Calculated properties

Bi at the Σ7 symmetric tilt grain boundary of bcc Mo with boundary plane (321) and tilt axis [-111], one solute atom per 0.93 nm² by DFT-r2SCAN (remark: not checked against measurements) → free-surface segregation energy, ΔE<sub>seg</sub>^FS, relative to substitutional solute in bulk Mo, with the solute where cleavage leaves it (negative = segregation favored) -3.59 eV
silver segregated at the Mo(110)∥TiN(001) coincidence interface, one solute atom per 0.84 nm², matched at 12:10 surface cells, rotated by 26.2°, TiN strained by -1.9% and -4.1% by DFT-r2SCAN (remark: not checked against measurements; an idealized interface, with no sites tried inside the TiN; the fracture surfaces are metastable) → E<sub>seg</sub>,FS (solute, bulk Mo substitutional site to TiN fracture surface, negative if bound) -0.43 eV